DFT results

CdHg5S4Se2 [P1]
functional: HSE06+D3(BJ)
conduction-band effective mass: 0.35 m_e

MgAg2SiS4 [P-42m, no. 111]
functional: DFT-PBEsol
V/N: 21 A^3/atom

YSc2InN4 [Pmmm, no. 47]
functional: TM
conduction-band effective mass: 0.30 m_e

Cu4TiSe4 [I-42m, no. 121]
functional: DFT (LDA)
V/N: 19 A^3/atom

LaSnSbO6 [P312, no. 149]
functional: DFT (r2SCAN)
lowest optical-branch frequency at the BZ center (negative for an imaginary mode): 123.1 cm-1
orientation-averaged phonon thermal conductivity at 300 K: 8.518 W/m-K
lattice contribution to the thermal conductivity normal to the c axis at 300 K: 9.462 W/m-K
c-axis κ_lat at 300 K: 6.630 W/m-K
orientation-averaged phonon thermal conductivity at 300 K for isotopically pure material: 8.573 W/m-K

CaSe2 [Cmcm, no. 63]
functional: TM
density of states within about 0.2 eV of the Fermi energy: 0.433 states/eV per atom

Be4Se3S [Amm2]
functional: DFT-PBEsol
lowest optical-branch frequency at the BZ center (negative for an imaginary mode): 42.61 cm-1
orientationally averaged electronic relative permittivity ε_r,∞: 5.712
directionally averaged long-wavelength refractive index: 2.390

RhSn2 [I4/mcm], +2% biaxial strain in the (001) plane
functional: hybrid DFT (HSE06)
remark: doubtful
strain energy: 12.14 meV per atom

SrAl2H2 [P-3m1, no. 164]
functional: HSEsol
calculated band-gap energy: 0.0 eV

Mg2SiGePSb3 [P1]
functional: r²SCAN+D3(BJ)
V/N: 28 A^3/atom

CmNi2 [Fd-3m, no. 227]
functional: DFT (r2SCAN)
remark: without LO-TO splitting
top zone-centre optical mode: 255 cm-1

SnSe [P3m1], -1.2% biaxial strain in the (0001) plane
functional: rVV10
remark: doubtful: it relaxed to a cell whose proportions differ from the given one's by over 8%; without LO-TO splitting
top zone-centre optical mode: 168 cm-1

TiRhIrIn [F-43m, no. 216]
functional: r²SCAN+rVV10
V/N: 16 A^3/atom

Pb2Sn2CdTe5 [P3m1, no. 156]
functional: BLYP
V/N: 38 A^3/atom

SrLaPd6Au4 [Immm, no. 71]
functional: AM05
remark: doubtful: the average over energy may be far from the value at the Fermi level itself, and can even change the other way
density of states within about 0.4 eV of the Fermi energy: 0.458 states/eV per atom

Ba2ZrMnO6 [Fm-3m, no. 225]
functional: DFT (r2SCAN)
remark: not the ground state
a: 8.075 angstrom
density ρ: 6.520 g/cm3
average nearest-neighbour interatomic distance: 2.135 angstrom